At the HSE06 level, near-interfacial B_i defect in an a-Al₂O₃/a-InGa₃Zn₂O₈ stack (1.4 Å into the amorphous InGa3Zn2O8 from interface 2, bonded to 4 O at charge +3, bonded to 1 Ga + 2 O at charge +1) (remark: one site in one model; a metastable level; includes a wider rearrangement of the stack; the defect moves or rebonds away from this site; this method missed its lab check; includes rebonding) shows a vertical level above valence band of amorphous InGa3Zn2O8 (charge +2 to +1) of 3.21 eV, a relaxation energy after the vertical transition (charge +2 to +1) of 1.80 eV and a mass-weighted displacement ΔQ between the charge states (+2/+1) of 11.7 amu^½ Å.